Simulation summary

Within r2SCAN+rVV10, the reaction C2H5* → H* + C2H4(g) (β-hydride elimination; the group's β H atom goes to a surface N atom that is three or more bonds from its site) at two bonded surface atoms (In-C2H5 and N-H) on InN (10-10) surface, otherwise clean (cell cross-section 1.61 nm² parallel to the surface) is found to have a Bader charge of reacting In (TS) of 1.46 e, a Bader charge of reacting N (TS) of -1.36 e and a Bader charge of reacting H (TS) of 0.29 e.

Within r2SCAN+rVV10, the reaction InMe3 → InMe2* + Me* (dissociative adsorption) on clean (110) surface of Ta (cell cross-section 1.23 nm² parallel to the surface) is found to have a Bader charge of reacting In (TS) of 0.60 e and a Bader charge of reacting C (TS) of -0.55 e.